Computed values

Within a mean-field microkinetic model on rev-vdW-DF2 (worse than guessing on published processes), thermal atomic layer deposition of TiSi2 on the Si-terminated (021) surface of C49-phase TiSi2 (lattice parameters a < c < b) using TiF4 followed by SiH3N(CH3)2 (doses: 10 Pa for 2 s then 100 Pa for 10 s, with 5 s purges) (remark: this model missed its lab check; some by-products' volatility is assumed; no growth of TiSi2, with solid C favoured; that may be false, as this functional puts deposition too far uphill) is found to have a net growth per cycle (GPC) of Si at 100 °C of 0.00 atoms/nm², a net growth per cycle (GPC) of Ti at 100 °C of 0.00 atoms/nm², a net growth per cycle (GPC) of Si at 200 °C of 0.00 atoms/nm², a net growth per cycle (GPC) of Ti at 200 °C of 0.00 atoms/nm², a net growth per cycle (GPC) of Si at 300 °C of 0.015 atoms/nm² and a net growth per cycle (GPC) of Ti at 300 °C of 0.0074 atoms/nm².
Within a mean-field microkinetic model on optB88-vdW//rev-vdW-DF2 (worse than guessing on published processes), thermal ALD of ZrSi2 on Si-terminated ZrSi2(021) (axes c < a < b) from ZrF4, then SiH3N(CH3)2 (doses: 10 Pa for 2 s then 100 Pa for 10 s, with 5 s purges) (remark: this model missed its lab check; saturation is unsure, as dense layers rebuild the surface; no growth of ZrSi2, with solid C favoured; that may be false, as this functional puts deposition too far uphill) is found to have a net growth per cycle (GPC) of Si at 200 °C of 0.00 atoms/nm², a net growth per cycle (GPC) of Zr at 200 °C of 0.00 atoms/nm², a net growth per cycle (GPC) of Si at 300 °C of 0.00 atoms/nm², a net growth per cycle (GPC) of Zr at 300 °C of 0.00 atoms/nm², a net growth per cycle (GPC) of Si at 400 °C of 0.052 atoms/nm² and a net growth per cycle (GPC) of Zr at 400 °C of 0.026 atoms/nm².